We ran PBEsol on KGaGeSe3S (space group P1) and found that its atomic volume is 28.3 Å3/atom. When TaZnGaSi (space group I-4m2) is calculated with MACE-MPA-0 (machine-learned potential), the lowest zone-center optical phonon frequency (negative if imaginary) is 87.07 1/cm. When Hf3S2Se3Te (space group P3m1) (-2.4% biaxial strain in the (0001) plane) is calculated with LDA, the electronic density of states near the Fermi level (within about 0.2 eV) is 0.176 states/eV per atom, the strain energy per atom is 12.64 meV/atom and the half-trace of the in-plane stress tensor (compression negative) is -3.951 GPa. We ran PET-MAD-S 1.6 (machine-learned potential) on WTaGeSi3 (space group Amm2) and found that its atomic volume is 14.2 Å3/atom. We ran r²SCAN on Pd3CuZn2 (space group P4/mmm) and found that its computed band gap is 0.00 eV. We ran HSE06 on Al4N3P (space group Cm) and found that its computed band gap is 0.87 eV. When ordered InP0.5Sb0.5 (space group R3m) is calculated with HSE06, the formation energy per atom is -0.22 eV atom⁻¹. When MgAg2SnS4 (space group P-42m) (-2% (001) biaxial strain) is calculated with HSE06 (remark: without LO-TO splitting), the top zone-centre optical mode is 359 1/cm. When Ca6AgAuIn4 (space group I4/mmm) is calculated with SOGGA (remark: doubtful: it includes the strain energy of another functional's geometry), the formation energy per atom is -0.47 eV atom⁻¹. We ran r²SCAN on TiRh3 (space group Pm-3m) (ε_[111] = -1.5%, uniaxial) and found that its lowest zone-center optical phonon frequency (negative if imaginary) is 167.8 1/cm. When ordered In0.8Ga0.2Sb0.6As0.4 (space group R3m) is calculated with PET-MAD-S 1.6 (machine-learned potential), the formation energy per atom is -0.28 eV atom⁻¹. We ran SCAN+rVV10 on CsNa2As (space group Fm-3m) (remark: doubtful) and found that its effective mass of electrons is 0.13 m_0. We ran PET-MAD-S 1.6 (machine-learned potential) on CsRb2Cl3 (space group P-3m1) and found that its atomic volume is 38.2 Å3/atom. When NaSr4B3N6 (space group Im-3m) (using the NaBa4B3N6 cell parameters) is calculated with HSE06, the computed direct band gap is 3.242 eV. When ordered In0.2Ga0.2Al0.6As (space group Imm2) is calculated with PET-OMAD-S (machine-learned potential), the bulk modulus B is 64 GPa. We ran PBEsol+U on Mg2CdO3 (space group Immm) and found that its relative permittivity εr (electronic contribution, averaged over directions) is 4.179 and its long-wavelength index of refraction (isotropic average) is 2.044.